Computed values

According to PET-OMat-S (machine-learned potential), MoO3 (P6/mmm) has a Γ-point frequency of the computational cell's topmost phonon branch of 849.2 cm^-1.
According to SevenNet-0 (machine-learned potential), NbTaHfTiO8 (P-1) has a Debye characteristic temperature from elastic data of 439.0 K.
According to AM05, neutral interstitial H in BeLiAs (P4/nmm) (48-atom cell, from the pure elements) (remark: doubtful: it includes the strain energy of another functional's geometry) has an energy of formation of 1.6 eV.
At the PBEsol level, the (10-10) surface of CoAl (R-3m) (3.9 Å film) shows a N(E) within ~0.2 eV of E_F of 1.035 states/eV per atom, a spin polarisation of the electronic states near the Fermi level of -47.77 % and a maximum local spin moment of 1.374 Bohr magnetons.
At the PBE level, the (101) surface plane of YB2C2 (P4/mbm) (5.8 Å film) shows a N(E) within ~0.2 eV of E_F of 0.335 states/eV per atom.
Measurements on SnS2 (P-3m1) find a band gap of 2.27 eV (monolayer). At the HSE06 level, an atomically thin sheet of 2H-SnS2 (P-3m1) (1 layer) shows a calculated E_gap of 2.4 eV.
According to PBEsol, HfNiAl (P-62m) has a formation energy from the elements of -0.7 eV per atom.
At the PBEsol+D3(BJ) level, an atomically thin sheet of InSb3Se2Te4 (Pm) (2 layers) (remark: doubtful) shows an electron affinity of 4.6 eV.